Simulation summary

We ran r²SCAN on SrZn₄ (I4/mmm) and found that its density is 5.79 g/cm³, its energy relative to competing phases is 18 meV atom⁻¹, its cohesive energy per atom is 1.78 eV per atom and its DOS at the Fermi level is 0.48 per eV per atom.

We ran r2SCAN+rVV10 on CsPbSb (Imm2) and found that its density is 6.27 g/cm³, its energy relative to competing phases is 16 meV atom⁻¹ and its cohesive energy per atom is 2.67 eV per atom.

When RbCO₂N₆ (P-1) is calculated with HSE, the computed band gap Eg is 4.3 eV.

We ran vdW-DF3-opt2 on Cs₂Ag₂Cl (P4/mmm) and found that its density is 5.29 g/cm³, its energy relative to competing phases is 83 meV atom⁻¹ and its DOS at the Fermi level is 0.25 per eV per atom.

When InBr₃ (C2/m) is calculated with vdW-DF-cx, the area-normalized exfoliation energy is 13.0 meV Å⁻².

When Ra2TiSnO6 (P63mc) is calculated with HSE, the computed smallest direct band-gap energy Eg,dir is 4.48 eV.

We ran r2SCAN+rVV10 on K₂CdSn₄ (Imm2) and found that its density is 4.02 g/cm³, its energy relative to competing phases is 81 meV atom⁻¹ and its cohesive energy per atom is 2.61 eV per atom.

We ran r²SCAN on TaNiP (Pnma) and found that its volume per atom is 13 Å3/atom.

We ran r2SCAN+rVV10 on KH₃ClF₃ (R3) and found that its volume per atom is 16 Å3/atom.

We ran GGA-PBEsol on Ca₃Al₈B₁₂ (P4/mmm) and found that its volume per atom is 13 Å3/atom.

We ran r2SCAN+rVV10 on LiSrGe₂ (Pnma) and found that its density is 4.38 g/cm³, its energy relative to competing phases is 10 meV atom⁻¹, its cohesive energy per atom is 3.53 eV per atom and its DOS at the Fermi level is 0.38 per eV per atom.

When PtGaAl (F-43m) (wavelength: 532, thickness: 10) is calculated with GGA-PBE, the lowest plasma energy ħω_p over all polarisations is 8.00 eV, the power reflection coefficient at 532 nm is 69 %, the quasi-static Q_LSPR (−ε1/ε2) at 532 nm is 1.64, the lightness index L* is 88, the red–green coordinate a* is -2 and the CIELAB b* is 45.